Ag2As2Cs3K (Pm)
functional: HSE
calculated band gap: 1.5 eV